DFT results

SnSr₂ (Pnma), (001) facet, thickness t = 5.0 Å; DFT (r2SCAN) (remark: doubtful: the gap is so narrow that the bands may be crossed or inverted); computed VBM–CBM gap: 0.07 eV
Rh₂Ca₂As (P1̄), As-site Bi (Bi_As), 1 of 6 replaced; DFT (r2SCAN); cell length a: 5.640 Å; unit-cell edge length b: 5.640 Å; c-axis lattice parameter: 7.682 Å; mean distance between the dopant and its 4 nearest neighbours: 2.700 Å; change in average atomic volume: 2.003 %
Zn₃SeTe₂ (Cc); DFT (PBEsol); volume: 25.9 Å³/atom
MoF₅ (C2/c), neutral F vacancy (V_F) (site 2 of 3), 36 atoms per supercell; DFT-LDA; total magnetization of the cell: 7 Bohr magnetons; largest atomic spin magnetic moment: 1.330 Bohr magnetons
VNbTa₂N₄ (Pmm2); MS1; density of states within about 0.4 eV of the Fermi energy: 0.111 states/eV per atom
Pb7F12Cl2 (P-6); DD-RSH-CAM; computed widest DOS gap near the Fermi level EF: 6.622 eV; computed energy separation between the highest filled and lowest empty states: 6.622 eV
Cd₃BeS₂Te₂ (R3m); r²SCAN+D4; electron effective mass m*: 0.15 m0
Cu₃NiSc₄ (P4/mmm); DFT (r2SCAN); cell length a: 3.198 Å; c-axis lattice parameter: 12.98 Å; ρ_calc: 5.368 g/cc; average distance from each atom to its closest neighbor: 2.774 Å; shortest interatomic contact: 2.742 Å
L12 CrPt3 (Pm-3m), Ta substituting for Pt, 1 in 24; hybrid DFT (HSE06); density of states within about 0.4 eV of the Fermi energy: 0.532 states/eV per atom; spin polarisation in the vicinity of the Fermi level: 23.04 %; total magnetization of the cell: 28.96 Bohr magnetons; largest atomic spin magnetic moment: 3.410 Bohr magnetons
ZnCuPdLa (R3m), Zn-site Al (Al_Zn), 1 of 8 replaced; DFT (PBEsol); density of states within about 0.4 eV of the Fermi energy: 0.606 states/eV per atom
AlIrTiMg (F4̄3m), (110) facet, thickness t = 17.5 Å; DFT (r2SCAN); work function: 4.12 eV
Ge₈S₃Se₅ (P1), neutral Ge self-interstitial (Geᵢ), 32 atoms per supercell; hybrid DFT (HSE06); computed widest DOS gap near the Fermi level EF: 0.367 eV; computed energy separation between the highest filled and lowest empty states: 0.367 eV
AlCu₃Co (I4mm), (110) facet, thickness t = 5.6 Å; hybrid DFT (HSE06) (remark: doubtful); work function: 4.41 eV
PbAt₂ (P6₃mc), two-dimensional structure, number of layers: 4; rVV10; cleavage energy: 0.30 J/m2
CsBaIrH6 (F-43m); vdW-DF3-opt1 (remark: doubtful: it includes the strain energy of another functional's geometry); enthalpy of formation: -0.54 eV atom⁻¹
Al₃Ga₄InP₈ (P4̄2m), P-site S (S_P) (next to 1 Al, 2 Ga and 1 In), 1 of 16 replaced; mBEEF (remark: doubtful: it includes the strain energy of another functional's geometry); substitution energy: 0.68 eV
Na₁₅Rb₂CsAs₆ (P31m); r²SCAN+rVV10; enthalpy of formation: -0.50 eV atom⁻¹
Pt₂GdSi₂ (P4/nmm); DFT (r2SCAN); net spin moment: 1.43 μ_B/atom
Ir₃Sc₄ (R3̄m), Sc-site La (La_Sc) (7-fold site), 1 of 16 replaced; DFT (r2SCAN); density of states within about 0.4 eV of the Fermi energy: 0.467 states/eV per atom
AlGaMgSe₂Te₂ (C2); PET-MAD-S 1.6 (machine-learned potential); shear modulus (VRH average): 18.98 GPa; modulus of elasticity (Hill average): 47.95 GPa; Poisson's ratio (Hill): 0.263; longitudinal wave velocity of the polycrystalline aggregate: 3.679 km s⁻¹; vt (polycrystal): 2.085 km s⁻¹; elastic Debye temperature θD: 224.6 K
Y4Ag2InGa (R-3m), (11-20) surface, 5.1 Å film; r²SCAN+D3(BJ)-ATM; surface energy γ: 1.23 J/m2
AuNi₂PtSc₄ (R3̄m), (112̄0) facet, thickness t = 6.8 Å; DFT (r2SCAN); density of states within about 0.2 eV of the Fermi energy: 0.611 states/eV per atom
Al₃Pd₂PtZr₃ (P31m), Pd-site Au (Au_Pd), 1 of 6 replaced; optB88-vdW (remark: doubtful: it includes the strain energy of another functional's geometry); substitution energy: 0.16 eV
FeCo2B, (010) film, about 10 Å thick; PBEsol+DMFT; computed VBM–CBM gap: 0.00 eV